Task: estimate the r²SCAN result for CsPbPdF₆ [Imma, no. 74].
Answer: electron density-of-states effective mass 2.8 m_e, CB effective density of states at 300 K 1.1e+20 cm⁻³, energy of the next same-spin conduction band above the lowest conduction band 0.09 eV, m_h* 1.6 m_e, DOS effective mass m*_DOS (holes) 3.0 m_e and N_v at 300 K 1.3e+20 cm⁻³

Q: What does r2SCAN+rVV10 give for Ba₂GaTiTe₅ [Cmc2₁, no. 36]?
A: The electron density-of-states effective mass is 0.50 m_e, the CB effective density of states at 300 K is 9e+18 cm⁻³, the energy of the next same-spin conduction band above the lowest conduction band is 0.02 eV, the m_h* is 3.6 m_e, the DOS effective mass m*_DOS (holes) is 7.7 m_e and the N_v at 300 K is 5.3e+20 cm⁻³.

Q: What does r2SCAN+rVV10 give for SrSe2 [Pnma]?
A: The electron density-of-states effective mass is 0.84 m_e, the CB effective density of states at 300 K is 1.9e+19 cm⁻³, the energy separation between the two lowest conduction bands is 0.00 eV, the m_h* is 0.49 m_e, the DOS effective mass m*_DOS (holes) is 1.2 m_e and the N_v at 300 K is 3.2e+19 cm⁻³.

Task: estimate the r²SCAN result for ScRhO₃ [P2₁/c, no. 14].
Answer: electron density-of-states effective mass 8.7 m_e, CB effective density of states at 300 K 6.5e+20 cm⁻³, energy separation between the two lowest conduction bands 0.00 eV, m_h* 2.4 m_e, DOS effective mass m*_DOS (holes) 2.3 m_e and N_v at 300 K 8.9e+19 cm⁻³